Calculated properties

Crystal, Space group, Method, Result
antiperovskite La₃AlN, -, r2SCAN+rVV10, ρ_calc 5.79 g/cc; energy above the convex hull of competing phases -62 meV/atom; energy of cohesion 5.15 eV atom⁻¹; N(EF) 0.46 per eV per atom
Nd₃AsSe₂, Immm, r2SCAN+rVV10, ρ_calc 6.92 g/cc; energy above the convex hull of competing phases -3 meV/atom; N(EF) 0.38 per eV per atom
Sc2SnTe4, C2/m, r2SCAN, ρ_calc 5.26 g/cc; energy above the convex hull of competing phases 35 meV/atom; energy of cohesion 3.98 eV atom⁻¹
CaCu₄P₃, P4/mmm, r2SCAN, ρ_calc 5.50 g/cc; energy above the convex hull of competing phases -2 meV/atom; energy of cohesion 3.96 eV atom⁻¹; N(EF) 0.27 per eV per atom
CdNpO₄, Cmmm, r2SCAN, ρ_calc 8.15 g/cc; energy above the convex hull of competing phases -50 meV/atom; energy of cohesion 5.28 eV atom⁻¹
CsTbSe₄, P4/nbm, r2SCAN, ρ_calc 5.63 g/cc; energy above the convex hull of competing phases -1 meV/atom
Ti2NbPd, Fm-3m, r2SCAN+rVV10, ρ_calc 7.73 g/cc; energy above the convex hull of competing phases 88 meV/atom; energy of cohesion 5.51 eV atom⁻¹; N(EF) 1.06 per eV per atom
Gd3InO6, Ia-3, r2SCAN+rVV10, ρ_calc 7.57 g/cc; energy above the convex hull of competing phases 44 meV/atom; energy of cohesion 6.51 eV atom⁻¹
In₂V₂O₇, C2/m, r2SCAN+U+rVV10, ρ_calc 5.06 g/cc; energy above the convex hull of competing phases 50 meV/atom
Sc₄SbTe₄, C2/m, r2SCAN+rVV10, ρ_calc 5.44 g/cc; energy above the convex hull of competing phases 6 meV/atom; energy of cohesion 4.67 eV atom⁻¹; N(EF) 0.30 per eV per atom
ZnFeGaO₄, Imma, r2SCAN, ρ_calc 5.73 g/cc; energy above the convex hull of competing phases 26 meV/atom; energy of cohesion 4.70 eV atom⁻¹
KCu6P2, P4/mmm, r2SCAN, ρ_calc 5.46 g/cc; energy above the convex hull of competing phases 21 meV/atom; energy of cohesion 3.63 eV atom⁻¹; N(EF) 0.33 per eV per atom